The reaction Hf(MeCp)2Me(OMe) → C14H19HfO* + H* (by C-H scission; Hf(MeCp)2Me(OMe) = methoxo(methyl)bis(methylcyclopentadienyl)hafnium) at a full inhibitor layer of trimethoxy(propyl)silane (bound by Si(nPr)(OMe)3 → SiC5H13O2* + CH2O* + ½ H2; 2.0 per nm²) on clean W(110) (slab cell with a surface area of 1.48 nm²) was studied in optB88-vdW//r2SCAN+rVV10 (remark: not checked against measurements; the reference layer relaxed to a lower form), where its ΔETS (vs. separated reactants) equals 0.74 eV, its Ea from the adsorbed state equals 2.13 eV and its inhibitor-induced shift in transition-state energy (inhibited minus uninhibited surface, each at its best site) equals 2.98 eV.
The reaction O-H* + MoO2Cl2 → O-MoOCl2(OH)* at a full inhibitor layer of trimethoxy(propyl)silane (bound by Si(nPr)(OMe)3 + H* → SiC5H13O2* + CH4O; 1.8 per nm²) on O-covered TiN(111) (1 ML O in the sites the next N layer would occupy), 1/3 of the O carrying H (slab cell with a surface area of 1.62 nm²) was studied in r2SCAN+rVV10 (remark: not checked against measurements; from a constrained structure, not a true saddle), where its ΔETS (vs. separated reactants) equals -1.11 eV and its inhibitor-induced shift in transition-state energy (inhibited minus uninhibited surface, each at its best site) equals -0.36 eV.
Within optB88-vdW//r2SCAN+rVV10, the reaction WF6 → WF5* + F* at a full inhibitor layer of bis(dimethylamino)dimethylsilane (bound by SiMe2(NMe2)2 + H* → SiC4H12N* + C2H7N; 2.1 per nm²), less one molecule per cell, on amorphous SiO2 with 4.1 OH per nm² (1.45 nm² cell) (remark: not checked against measurements; one patch of a glass that a learned potential made; the reference layer relaxed to a lower form; the slab has a lower form) is found to have a ΔETS (vs. separated reactants) of 1.23 eV, an Ea from the adsorbed state of 1.81 eV and an inhibitor-induced shift in transition-state energy (inhibited minus uninhibited surface, each at its best site) of 0.84 eV.
Within optB88-vdW//r2SCAN+rVV10, the reaction [C4H10N]H* + Hf(NMe2)4 → [C4H10N]Hf(NMe2)3* + HNMe2 (Hf(NMe2)4 = tetrakis(dimethylamido)hafnium) at a full inhibitor layer of butylamine (bound by BuNH2 → C4H11N*; 1.7 per nm²) on amorphous Si3N4, surface groups: 4.3 NH2/nm² + 4.3 NH/nm² (slab cell with a surface area of 1.16 nm²) (remark: not checked against measurements; an unconfirmed saddle; its edge-sharing tetrahedra may be unusually reactive; one patch of a glass that a learned potential made; other bonds change too; the slab has a lower form) is found to have a ΔETS (vs. separated reactants) of -0.57 eV and an Ea from the adsorbed state of 0.83 eV.
Within r2SCAN+rVV10, the reaction MoCl5 → MoCl4* + Cl* at a full inhibitor layer of phenol (bound by phenol + OH* → C6H5O* + H2O; 3.6 per nm²), less one molecule per cell, on amorphous Al2O3 with 7.2 OH per nm² (1.11 nm² cell) (remark: not checked against measurements; from a constrained structure, not a true saddle; one patch of a glass that a learned potential made; the slab has a lower form) is found to have a ΔETS (vs. separated reactants) of -0.03 eV, an Ea from the adsorbed state of 1.28 eV and an inhibitor-induced shift in transition-state energy (inhibited minus uninhibited surface, each at its best site) of 1.74 eV.
Within r2SCAN+rVV10, the reaction Hf(NMe2)4 → Hf(NMe2)3* + NMe2* (Hf(NMe2)4 = tetrakis(dimethylamido)hafnium) at a full inhibitor layer of 3-hexyne (bound by hexyne → C6H9* + ½ H2; 3.2 per nm²), less one molecule per cell, on bare Ru(0001) (1.57 nm² cell) (remark: not checked against measurements; from a constrained structure, not a true saddle) is found to have a ΔETS (vs. separated reactants) of 1.29 eV, an Ea from the adsorbed state of 1.98 eV and an inhibitor-induced shift in transition-state energy (inhibited minus uninhibited surface, each at its best site) of 4.48 eV.
The reaction O-H* + Hf(NEtMe)4 → O-Hf(NEtMe)3* + HNEtMe (Hf(NEtMe)4 = tetrakis(ethylmethylamido)hafnium) at a full inhibitor layer of butanethiol (bound by BuSH + OH* → C4H9S* + H2O; 3.3 per nm²), less one molecule per cell, on non-crystalline HfO2 with 6.7 surface OH groups per square nanometer (slab cell with a surface area of 1.19 nm²) was studied in r2SCAN+rVV10 (remark: not checked against measurements; one patch of a glass that a learned potential made), where its ΔETS (vs. separated reactants) equals -0.99 eV, its Ea from the adsorbed state equals 0.15 eV, its inhibitor-induced shift in transition-state energy (inhibited minus uninhibited surface, each at its best site) equals 1.16 eV, its E(adsorbed products) − E(separated reactants) equals -1.68 eV and its ΔE, separated reactants → separated products equals -1.40 eV.
The reaction MoCl5 → MoCl4* + Cl* at a full inhibitor layer of 3-hexyne (bound by hexyne → C6H9* + ½ H2; 2.7 per nm²) on clean Cu(111) (slab cell with a surface area of 1.48 nm²) was studied in r2SCAN+rVV10 (remark: not checked against measurements; from a constrained structure, not a true saddle; the inhibitors move aside, over an unknown barrier), where its ΔETS (vs. separated reactants) equals -2.14 eV and its inhibitor-induced shift in transition-state energy (inhibited minus uninhibited surface, each at its best site) equals 1.43 eV.